Calculated properties

crystal & space group & method & result \\
\hline
Ge₂TeS₆ & Cc & r2SCAN+rVV10 & formation energy per atom -0.23 eV/atom \\
Nb2VMn3 & P63/mmc & DFT (r2SCAN) & maximum local magnetic moment 2.65 Bohr magnetons; magnetic polarization J 0.00 T; modulus of the electron spin polarization P(EF) 0.00 % \\